First-principles data

Compound	Symmetry	System	Theory	Remark	Result
RbCuMnS<sub>2</sub>	#119	-4.5% biaxial strain parallel to (001)	CHGNet 0.3.0 (machine-learned potential)	-	volume 21.1 Å^3/atom
CoRu<sub>3</sub>AgCd<sub>3</sub>	#99	-	DFT (PBE)	-	calculated band gap 0.00 eV
CuSbTe<sub>2</sub>	#160	pressure: 4 GPa	DFT (PBE)	-	a 3.853 Å; c lattice constant 22.83 Å; mass per unit volume 7.476 g/cm3; mean NN distance 2.780 Å
ordered KHgP<sub>0.5</sub>Sb<sub>0.5</sub>	#187	-	DFT (PBEsol)	without LO-TO splitting	highest optical phonon frequency at Γ 180 cm^-1
Ga<sub>4</sub>Al<sub>4</sub>NP<sub>7</sub>	#8	-	PET-OMAD-S (machine-learned potential)	-	Debye temperature from elastic constants 455.0 K
TaV<sub>2</sub>C<sub>2</sub>Si	#156	-	DFT (PBEsol)	-	density of states N(E) averaged over approximately E<sub>F</sub> ± 0.4 eV 0.635 states/eV per atom
HfVS<sub>4</sub>	#187	-0.8% biaxial strain parallel to (0001)	PBE+D3(BJ)	-	density of states N(E) averaged over approximately E<sub>F</sub> ± 0.2 eV 0.294 states/eV per atom; spin polarization near the Fermi level -51.02 %; maximum spin magnetic moment on a single atom 0.808 Bohr magnetons; elastic strain energy 1.684 meV/atom; mean in-plane stress σ<sub>∥</sub> (positive = tensile) -1.718 GPa
Al<sub>2</sub>RuFeO<sub>6</sub>	#12	-	DFT (PBE)	-	calculated band gap 0.00 eV
MoAg	#65	-	DFT (PBEsol)	-	shear sound speed (polycrystalline) 2.282 km s⁻¹; Debye temperature from elastic constants 305.5 K
LaCu<sub>2</sub>Si<sub>2</sub>	#139	+4.5% strain along the [110] axis, no transverse cell relaxation	DFT (PBEsol)	-	density of states N(E) averaged over approximately E<sub>F</sub> ± 0.2 eV 0.294 states/eV per atom; elastic strain energy 17.44 meV/atom
ordered SrHf<sub>0.5</sub>Ti<sub>0.5</sub>O<sub>3</sub>	#123	-	DFT (PBEsol)	-	volume 12.8 Å^3/atom
MoReTe<sub>4</sub>	#8	uniaxial strain ε = -0.5% along [010]	PBE+D3(BJ)	-	longest Re–X distance (X = first-shell neighbor) 3.372 Å; average transverse strain 0.191 %
β1-V<sub>2</sub>H	-	+1% biaxial strain parallel to (001)	DFT (PBEsol)	-	density of states N(E) averaged over approximately E<sub>F</sub> ± 0.2 eV 0.692 states/eV per atom; Fermi velocity averaged over the Fermi surface 3.504 10⁵ m/s; elastic strain energy 1.624 meV/atom; mean in-plane stress σ<sub>∥</sub> (positive = tensile) 2.870 GPa
Na<sub>2</sub>ZnBr<sub>4</sub>	#62	-1.6% biaxial strain parallel to (001)	DFT (PBEsol)	-	longest Na–X distance (X = first-shell neighbor) 2.981 Å; ε<sub>⊥</sub> (normal to the (001) plane) 1.236 %
ReFeB8	C2/m	-	DFT (PBE)	-	density of states N(E) averaged over approximately E<sub>F</sub> ± 0.2 eV 0.240 states/eV per atom
A15 V<sub>3</sub>Ga	-	-	DFT (r2SCAN)	-	volume 13.5 Å^3/atom
RbAlO<sub>2</sub>	#227	-	GW (G0W0@PBE)	-	calculated band gap 5.74 eV
ordered Sn<sub>0.125</sub>Si<sub>0.875</sub>	#115	-	DFT (PBE)	-	volume 22.1 Å^3/atom
Ba2ZrTiO6	P4/mmm	at 10 GPa	rigid-ion Morse (force field)	-	volume 13.2 Å^3/atom
BiRuO<sub>3</sub>	#160	-	DFT (PBE)	-	net spin moment 0.17 μB/atom
ordered CdSe<sub>0.25</sub>Te<sub>0.75</sub>	#156	-2% biaxial strain parallel to (0001)	bond-order (force field)	-	elastic strain energy 6.071 meV/atom; mean in-plane stress σ<sub>∥</sub> (positive = tensile) -1.463 GPa
Fe<sub>7</sub>PtPd<sub>6</sub>	#123	-	DFT (PBEsol)	-	net spin moment 1.62 μB/atom
PbGe2SnTe5	P3m1	+1% biaxial strain in the (0001) plane	rev-vdW-DF2	-	ε<sub>⊥</sub> (normal to the (0001) plane) -1.381 %
Sc<sub>2</sub>Ti<sub>2</sub>O<sub>7</sub>	#12	uniaxial strain ε = +1.5% along [100]	rigid-ion Morse (force field)	-	volume 13.3 Å^3/atom